| Crystal | Symmetry | Functional | Cohesive energy by diffusion Monte Carlo [eV per atom] | experimental value |
|---|---|---|---|---|
| cotunnite-type strontium hydride | Pnma, #62 | diffusion Monte Carlo on cohesion (with LDA's fixed nodes) | 2.80 | cohesive energy = 2.69 eV per atom |
| Na2SiO3 | Cmc21 | diffusion Monte Carlo on cohesion (with LDA's fixed nodes) | 5.15 | - |
| sodium yttrium bromide | P2_1/c, #14 | diffusion Monte Carlo on cohesion (with LDA's fixed nodes) | 3.583 | - |
| Ca2NBr | R-3m | diffusion Monte Carlo on cohesion (with LDA's fixed nodes) | 4.07 | - |
| Sr5CaO6 | C2/m, #12 | diffusion Monte Carlo on cohesion (with LDA's fixed nodes) | 5.30 | - |
| LiSrAs | Pnma, #62 | diffusion Monte Carlo on cohesion (with LDA's fixed nodes) | 3.22 | - |
| KSrCl3 | R-3 | diffusion Monte Carlo on cohesion (with LDA's fixed nodes) | 3.90 | - |
| Cs2Mg3Te4 | Ibam, #72 | diffusion Monte Carlo on cohesion (with LDA's fixed nodes) | 3.02 | - |
| Ba4SbAsO | I4mm | diffusion Monte Carlo on cohesion (with LDA's fixed nodes) | 3.97 | - |
| NaBa3SbO6 | R-3c | diffusion Monte Carlo on cohesion (with LDA's fixed nodes) | 4.93 | - |
| Ca2PN3 | Cmce, #64 | diffusion Monte Carlo on cohesion (with LDA's fixed nodes) | 4.84 | - |
| Ba2Mg(CO3)3 | P31c | diffusion Monte Carlo on cohesion (with LDA's fixed nodes) | 5.89 | - |
| NaSb3O4I2 | Amm2, #38 | diffusion Monte Carlo on cohesion (with LDA's fixed nodes) | 3.50 | - |
| alpha-zirconium nitride iodide | Pmmn, #59 | diffusion Monte Carlo on cohesion (with LDA's fixed nodes) | 5.697 | - |
| rhombohedral alite (tricalcium silicate) | - | diffusion Monte Carlo on cohesion (with LDA's fixed nodes) | 5.94 | - |
| anti-bixbyite magnesium nitride | - | diffusion Monte Carlo on cohesion (with LDA's fixed nodes) | 3.77 | cohesive energy = 442.96 kcal/mol (enthalpy of atomisation at 298.15 K) |
| bis(pentafluorophenyl) telluride | P2_1, #4 | diffusion Monte Carlo on cohesion (with LDA's fixed nodes) | 5.14 | - |
| spinel Y2MgS4 | - | diffusion Monte Carlo on cohesion (with LDA's fixed nodes) | 5.329 | - |
| chalcopyrite lithium aluminum telluride | - | diffusion Monte Carlo on cohesion (with LDA's fixed nodes) | 3.41 | - |
| Sb(SH)S | Pnma, #62 | diffusion Monte Carlo on cohesion (with LDA's fixed nodes) | 2.962 | - |
| chalcopyrite-type LiPN2 | - | diffusion Monte Carlo on cohesion (with LDA's fixed nodes) | 4.64 | - |
| (ClOF2)(AsF6) | Pna21 | diffusion Monte Carlo on cohesion (with LDA's fixed nodes) | 2.75 | - |
| As2Te2S | R-3m | diffusion Monte Carlo on cohesion (with LDA's fixed nodes) | 2.662 | - |
| Al2SiS | I-42d, #122 | diffusion Monte Carlo on cohesion (with LDA's fixed nodes) | 4.14 | - |
| SrP | P-62m, #189 | diffusion Monte Carlo on cohesion (with LDA's fixed nodes) | 3.68 | - |
| Ba5SrO6 | C2/m, #12 | diffusion Monte Carlo on cohesion (with LDA's fixed nodes) | 5.12 | - |
| NaAl(SO4)2 | C2/m | diffusion Monte Carlo on cohesion (with LDA's fixed nodes) | 4.71 | - |
| Ca10(PO4)6Se | P-3, #147 | diffusion Monte Carlo on cohesion (with LDA's fixed nodes) | 5.79 | - |
| rhombohedral aluminium fluoride | - | diffusion Monte Carlo on cohesion (with LDA's fixed nodes) | 5.45 | cohesive energy = 5.3571 eV per atom (298.15 K, enthalpy of atomisation at 298 K) |
| C6H6O8N4 | P2_1/c, #14 | diffusion Monte Carlo on cohesion (with LDA's fixed nodes) | 4.48 | - |
| strontium tellurite | P2_1/m, #11 | diffusion Monte Carlo on cohesion (with LDA's fixed nodes) | 4.45 | - |
| RbSrCl3 | R-3, #148 | diffusion Monte Carlo on cohesion (with LDA's fixed nodes) | 3.89 | - |